1. BaPdZn2Si (space group I4mm), +4.5% shear strain between [110] and [001]: r²SCAN lowest zone-center optical phonon frequency (negative if imaginary) 78.29 cm^-1